DFT results

Within r2SCAN, recoil-free γ-ray resonance absorption by ruthenium-99 in monoclinic Sr2CdRuO6 (#12) is found to have an isomer shift against Ru metal (Ru) of 0.30 mm/s, a quadrupole coupling (Ru) of 0.30 mm/s, a field gradient Vzz (Ru) of 3.92 ×10²¹ V/m² and a field gradient's asymmetry (Ru) of 0.46.
Recoil-free γ-ray resonance absorption by ruthenium-99 in tetragonal MgRu2Al2 (#127) was studied in r2SCAN, where its isomer shift against Ru metal (Ru) equals -0.54 mm/s, its quadrupole coupling (Ru) equals -0.54 mm/s, its field gradient Vzz (Ru) equals -6.92 ×10²¹ V/m² and its field gradient's asymmetry (Ru) equals 0.01.
Recoil-free γ-ray resonance absorption by ruthenium-99 in orthorhombic ScRuPdZn (#47) was studied in r2SCAN, where its isomer shift against Ru metal (Ru) equals -0.43 mm/s, its quadrupole coupling (Ru) equals 0.46 mm/s, its field gradient Vzz (Ru) equals 5.91 ×10²¹ V/m² and its field gradient's asymmetry (Ru) equals 0.91.
Recoil-free γ-ray resonance absorption by ruthenium-99 in monoclinic La6Ru2Ir (#12) was studied in r2SCAN, where its isomer shift against Ru metal (Ru) equals 0.07 mm/s, its quadrupole coupling (Ru) equals 0.89 mm/s, its field gradient Vzz (Ru) equals 11.5 ×10²¹ V/m² and its field gradient's asymmetry (Ru) equals 0.24.
Within r2SCAN, recoil-free γ-ray resonance absorption by ruthenium-99 in monoclinic LiPbRu2O8 (#12) is found to have an isomer shift against Ru metal (Ru) of 0.57 mm/s, a quadrupole coupling (Ru) of 0.16 mm/s, a field gradient Vzz (Ru) of 2.09 ×10²¹ V/m² and a field gradient's asymmetry (Ru) of 0.16.
Within r2SCAN, recoil-free γ-ray resonance absorption by ruthenium-99 in cubic Cs2RbRuF6 (#225) is found to have an isomer shift against Ru metal (Ru) of -0.75 mm/s, a quadrupole coupling (Ru) of -1.87 mm/s, a field gradient Vzz (Ru) of -24.1 ×10²¹ V/m² and a field gradient's asymmetry (Ru) of 0.00.
Within r2SCAN, recoil-free γ-ray resonance absorption by ruthenium-99 in tetragonal Zr4RuZn3 (#123) is found to have an isomer shift against Ru metal (Ru) of 0.02 mm/s, a quadrupole coupling (Ru) of -0.21 mm/s, a field gradient Vzz (Ru) of -2.71 ×10²¹ V/m² and a field gradient's asymmetry (Ru) of 0.00.
Within r2SCAN, recoil-free γ-ray resonance absorption by ruthenium-99 in monoclinic YRuGa2 (#11) is found to have an isomer shift against Ru metal (Ru) of -0.34 mm/s, a quadrupole coupling (Ru) of -0.43 mm/s, a field gradient Vzz (Ru) of -5.58 ×10²¹ V/m² and a field gradient's asymmetry (Ru) of 0.68.
Within r2SCAN, recoil-free γ-ray resonance absorption by ruthenium-99 in cubic Bi12RuO20 (#197) is found to have an isomer shift against Ru metal (Ru) of -0.21 mm/s and a quadrupole coupling (Ru) of 0.00 mm/s.
Within r2SCAN, recoil-free γ-ray resonance absorption by ruthenium-99 in orthorhombic RuAu5Zn6 (#65) is found to have an isomer shift against Ru metal (Ru) of -0.71 mm/s, a quadrupole coupling (Ru) of 0.26 mm/s, a field gradient Vzz (Ru) of 3.36 ×10²¹ V/m² and a field gradient's asymmetry (Ru) of 0.84.
Within r2SCAN, recoil-free γ-ray resonance absorption by ruthenium-99 in A-site-ordered perovskite NdCu3Ru4O12 is found to have an isomer shift against Ru metal (Ru) of -0.36 mm/s, a quadrupole coupling (Ru) of 0.28 mm/s, a field gradient Vzz (Ru) of 3.64 ×10²¹ V/m² and a field gradient's asymmetry (Ru) of 0.99.
The 99Ru Mössbauer spectrum of Mg2RuIn (Imm2) was studied in r2SCAN, where its isomer shift against Ru metal (Ru) equals -0.65 mm/s, its quadrupole coupling (Ru) equals 0.36 mm/s, its field gradient Vzz (Ru) equals 4.65 ×10²¹ V/m² and its field gradient's asymmetry (Ru) equals 0.12.
Within r2SCAN, recoil-free γ-ray resonance absorption by ruthenium-99 in trigonal FeTiRuO6 (#163) is found to have an isomer shift against Ru metal (Ru) of 0.03 mm/s, a quadrupole coupling (Ru) of 0.07 mm/s, a field gradient Vzz (Ru) of 0.86 ×10²¹ V/m² and a field gradient's asymmetry (Ru) of 0.00.
Recoil-free γ-ray resonance absorption by ruthenium-99 in tetragonal Hf2FeRu (#123) was studied in r2SCAN, where its isomer shift against Ru metal (Ru) equals -0.05 mm/s and its quadrupole coupling (Ru) equals 0.03 mm/s.
Recoil-free γ-ray resonance absorption by ruthenium-99 in monoclinic RuPtSb6 (#12) was studied in r2SCAN+rVV10, where its isomer shift against Ru metal (Ru) equals -0.47 mm/s, its quadrupole coupling (Ru) equals -0.14 mm/s, its field gradient Vzz (Ru) equals -1.75 ×10²¹ V/m² and its field gradient's asymmetry (Ru) equals 0.26.
Within r2SCAN, recoil-free γ-ray resonance absorption by ruthenium-99 in tetragonal Sc2RuAu (#123) is found to have an isomer shift against Ru metal (Ru) of -0.07 mm/s, a quadrupole coupling (Ru) of 0.55 mm/s, a field gradient Vzz (Ru) of 7.08 ×10²¹ V/m² and a field gradient's asymmetry (Ru) of 0.00.
Recoil-free γ-ray resonance absorption by ruthenium-99 in rhombohedral ScNiRu2Ga4 (#166) was studied in r2SCAN, where its isomer shift against Ru metal (Ru) equals -0.43 mm/s, its quadrupole coupling (Ru) equals 0.06 mm/s, its field gradient Vzz (Ru) equals 0.78 ×10²¹ V/m² and its field gradient's asymmetry (Ru) equals 0.00.
Within r2SCAN, recoil-free γ-ray resonance absorption by ruthenium-99 in tetragonal Nb2RuPtSn2 (#122) is found to have an isomer shift against Ru metal (Ru) of -0.07 mm/s, a quadrupole coupling (Ru) of 0.09 mm/s, a field gradient Vzz (Ru) of 1.10 ×10²¹ V/m² and a field gradient's asymmetry (Ru) of 0.00.
Within r2SCAN, recoil-free γ-ray resonance absorption by ruthenium-99 in cubic ScRuCu4 (#216) is found to have an isomer shift against Ru metal (Ru) of -0.38 mm/s and a quadrupole coupling (Ru) of 0.00 mm/s.
Within r2SCAN, recoil-free γ-ray resonance absorption by ruthenium-99 in tetragonal Ti2RuCu (#123) is found to have an isomer shift against Ru metal (Ru) of 0.11 mm/s, a quadrupole coupling (Ru) of 0.16 mm/s, a field gradient Vzz (Ru) of 2.07 ×10²¹ V/m² and a field gradient's asymmetry (Ru) of 0.00.
Within r2SCAN, recoil-free γ-ray resonance absorption by ruthenium-99 in tetragonal Sc3Co2Ru (#123) is found to have an isomer shift against Ru metal (Ru) of -0.07 mm/s and a quadrupole coupling (Ru) of 0.01 mm/s.
Recoil-free γ-ray resonance absorption by ruthenium-99 in trigonal La9Ru2Ir4 (#165) was studied in r2SCAN, where its isomer shift against Ru metal (Ru) equals 0.09 mm/s, its quadrupole coupling (Ru) equals -0.45 mm/s, its field gradient Vzz (Ru) equals -5.86 ×10²¹ V/m² and its field gradient's asymmetry (Ru) equals 0.00.
Within r2SCAN, recoil-free γ-ray resonance absorption by ruthenium-99 in tetragonal Ru2AlB2 (#139) is found to have an isomer shift against Ru metal (Ru) of -0.16 mm/s, a quadrupole coupling (Ru) of -0.63 mm/s, a field gradient Vzz (Ru) of -8.13 ×10²¹ V/m² and a field gradient's asymmetry (Ru) of 0.00.
Recoil-free γ-ray resonance absorption by ruthenium-99 in tetragonal V4Mn5Ru (#123) was studied in r2SCAN, where its isomer shift against Ru metal (Ru) equals -0.10 mm/s, its quadrupole coupling (Ru) equals -0.50 mm/s, its field gradient Vzz (Ru) equals -6.45 ×10²¹ V/m² and its field gradient's asymmetry (Ru) equals 0.00.